Computed values

Formula  Symmetry  Case  Functional  Remark  Result
Ga2Al3PSb4  R3m, No. 160  -  DFT (PBEsol)  -  atomic volume 27.0 Å3/atom
LaInS2  P6_3/mmc, No. 194  -  MACE-MPA-0 (machine-learned potential)  -  elastic tensor component C44 11.76 GPa; Poisson's ratio (Hill) 0.266; longitudinal sound speed in the polycrystalline material 3.373 km/s; polycrystalline transverse sound velocity 1.904 km/s; Debye temperature from elastic wave velocities 203.5 K
Ti3Pt2Ga  P4/mmm  -  HSE06 hybrid DFT  -  atomic volume 15.3 Å3/atom
SnHfSi2O8  C2/m, No. 12  -  DFT (PBEsol)  without LO-TO splitting  highest-frequency Γ mode without LO–TO splitting 847 1/cm
Ba2CuO3  Immm, No. 71  +0.75% (001) biaxial strain  r2SCAN meta-GGA  -  atomic volume 17.2 Å3/atom
Sc3SeO2  Immm, No. 71  -  DFT (PBEsol)  without LO-TO splitting  highest-frequency Γ mode without LO–TO splitting 416 1/cm
InAl3AsSb3  R3m, No. 160  -  CAM-B3LYP+SOC  -  calculated energy gap 3.34 eV
W3VCN  Imm2, No. 44  -1.5% (010) biaxial strain  DFT (PBEsol)  -  lowest optical-branch frequency at the BZ center (negative for an imaginary mode) 124.0 1/cm